Simulation summary

| Formula | Symmetry | Case | Functional | Result |
|---|---|---|---|---|
| HfNbRu4Ti2 | P4/mmm | - | r2SCAN+D3(BJ) | volume 15.2 Å³/atom |
| C2Zr3 | P-3m1 | (11-20)-plane biaxial strain: -0.75% | HSE06 | calculated band gap 0.00 eV |